reduced-density amorphous InGaZnO4 (ρ = 5.24 g cm⁻³), O atom (neighbours Ga at 2.00 Å (which has 5 O), Zn at 2.03 Å (5 O), Zn at 2.08 Å (4 O), In at 2.10 Å (4 O); 2.91 Å from the defect) at an O vacancy (charge +2; the missing O was bonded to 1 In, 1 Ga and 1 Zn; nearest metals In at 2.6 Å, Zn at 2.9 Å and Zn at 3.4 Å)
functional: LAK on r2SCAN geometries
remark: such values missed their lab check; a learned potential made the glass; includes a lasting rearrangement of the glass
nuclear quadrupole coupling constant C_Q of ¹⁷O: -2.11 MHz
electric-field-gradient (EFG) asymmetry η: 0.47